Simulation summary

Crystal; Symmetry; Theory; Bulk modulus K [GPa]
ScTiC; F4̄3m; DFT (PBEsol); 111